DFT results

We ran r2SCAN meta-GGA on Ru-99 Moessbauer spectrometry of NiRuRh (Imm2, #44) and found that its isomer shift against Ru metal (Ru) is -0.02 mm/s, its quadrupole coupling (Ru) is 0.14 mm/s, its field gradient Vzz (Ru) is 1.84 ×10²¹ V/m² and its field gradient's asymmetry (Ru) is 0.98. We ran r2SCAN+rVV10 on Cs2GeCl5F (I4mm, #107) and found that its distance to the next valence band is 0.17 eV. When Na2ZnSi2S6 (Cc) is calculated with r2SCAN meta-GGA, the mean Bader charge (Na) is 0.88 e, the mean Bader charge (Zn) is 0.96 e, the mean Bader charge (Si) is 2.69 e and the mean Bader charge (S) is -1.35 e. When LaCo (P63/mmc) is calculated with r2SCAN meta-GGA, the nearest neighbours (Co–Co) is 2.31 Å and the nearest neighbours (La–Co) is 3.02 Å. We ran r2SCAN+rVV10 on C6H7ClO3 (Pnma) and found that its mean Bader charge (C) is 0.43 e, its mean Bader charge (H) is 0.26 e, its mean Bader charge (O) is -1.20 e and its mean Bader charge (Cl) is -0.75 e. When LaNi9Si4 (I4/mcm, #140) is calculated with r2SCAN meta-GGA, the absorption of a small sphere in water (400 to 700 nm) is 21 μm²/μm³ and the absorption of a small sphere in water (700 to 1350 nm) is 6.8 μm²/μm³. Experimentally, CdO (Fm-3m) has a cohesive energy of 148 kcal/mol. Experimentally, CdO (cubic, Fm-3m) has a density of 8150 kg/m³ (298 K). When cadmium monoxide (R3m, #160) is calculated with r2SCAN meta-GGA, the energy above hull is 84 meV/atom, the cohesive energy is 3.13 eV/atom and the density is 6.54 g/cm³. We ran r2SCAN meta-GGA on ScMoSi (Pnma, #62) and found that its unscreened plasma energy of free electrons is 2.92 eV, its least unscreened plasma energy over polarisations is 2.35 eV, its lowest plasmon is 18.39 eV, its sunlight absorbed by an opaque piece is 47 %, its daylight through a 10 nm film is 20 % and its width of hyperbolic range is 0.00 eV.